Simulation summary

Q: What does r²SCAN give for Sc$_5$Si$_3$ on a Si (001) substrate, with interfacial As?
A: The interface energy per unit area is 0.63 J/m².